Calculated properties

1. Zn₃SeS₂ (Cc, monoclinic): MPB, on r2SCAN with the gap of HSE06 minimum pitch between two waveguides at 532 nm 634 nm
2. GaGeO₃ (P-31m, trigonal): MPB, on r2SCAN with the gap of HSE06 minimum pitch between two waveguides at 532 nm 1063 nm
3. Sr4Al6MoO16 (I-4m2): MPB, on r2SCAN with the gap of HSE06 minimum pitch between two waveguides at 532 nm 1898 nm
4. GaAl₂P₃ (Cc, monoclinic), gap: G0W0, wavelength: 532, height: 106: MPB, on r2SCAN with the gap of G0W0@r2SCAN minimum pitch between two waveguides at 532 nm 484 nm
5. Mg3WN4 (Pmn21): MPB, on r2SCAN with the gap of HSE06 minimum pitch between two waveguides at 532 nm 743 nm